Calculated properties

PET-OMAD-S (machine-learned potential) predicts that hexagonal BaAu5 [P6/mmm] has a formation energy per atom of -0.27 eV per atom.
HSE predicts that the tetragonal BaMnFeAs2(1 0 0) surface [I-4m2] (7.9 Å film) has a calculated bandgap of 0.00 eV.
HSE predicts that the (110) surface of LaOH [F-43m] (6.0 Å film) has an electron affinity (EA) of 0.85 eV.
GGA-PBEsol predicts that substitutional P on the Te site (P_Te) in B3 beryllium telluride (1 in 27) has a calculated largest E_g near the Fermi energy of 1.788 eV and a calculated gap between the highest occupied and lowest unoccupied levels of 0.000 eV. When undoped BeTe (F-43m) is measured, the band gap is 2.8 eV.
WC predicts that a neutral Mo vacancy (V_Mo) in tetragonal NbMoO4 [I-4m2] (30-atom cell) has a DOS within ~0.4 eV of E_F of 0.438 states/eV per atom.
HSE predicts that the monoclinic FeIr2Ni8(1 0 0) surface [C2/m] (12.3 Å film) (remark: doubtful: the run may have ended in a false, metastable or unconverged electronic or spin state) has a workfunction of 4.59 eV.
N12-SX gives the hexagonal BaCuSb(11-20) surface [P63/mmc] (6.8 Å film) a calculated direct gap E_g,dir of 1.060 eV.
r2SCAN+D3(BJ) gives Te substituting for I in SbSeI [Pnma] (12.5% Te) a cell spin magnetic moment of 0.999 μB and a maximum site-projected spin moment of 0.404 μB.
r2SCAN+rVV10+SOC predicts that the orthorhombic ordered PbSe0.5Te0.5(1 0 0) surface [Pmmn] (8.8 Å film) (remark: doubtful: it includes the strain energy of another functional's geometry) has a specific surface energy of 0.36 J/m².
mBEEF predicts that neutral Si on the Ge site (Si_Ge) in orthorhombic ordered Ge0.25Si0.75 [Pmmn] (32-atom cell, Si-rich) (remark: doubtful: it includes the strain energy of another functional's geometry) has an E_form of 0.02 eV.
PET-OMat-S (machine-learned potential) gives substitutional Au on the Pt site (Au_Pt) in tetragonal BaPtSi3 [I4mm] (1 in 5) a ΔE_sub of 1.15 eV.
r2SCAN+SOC predicts that a neutral Au vacancy in Au4Ag4Sn [I4/mmm] (27-atom cell) has a DOS within ~0.4 eV of E_F of 0.280 states/eV per atom.
r²SCAN gives tetragonal Zr5Cu2Al [I4/mmm] a calculated bandgap of 0.00 eV.
vdW-DF-cx gives the tetragonal Ru3CoAl4(1 0 0) surface [I4/mmm] (10.4 Å film) a calculated bandgap of 0.00 eV.
mTASK predicts that a (0 0 1)-oriented surface of tetragonal lithium oxide (Li2O) [P42/mnm] (9.2 Å film) (remark: doubtful: the result may have an error that comes from the set-up or the analysis) has a calculated direct gap E_g,dir of 4.796 eV.
MEAM (force field) predicts that tetragonal CoNi2 [I41/amd] has a compression modulus of 197 GPa.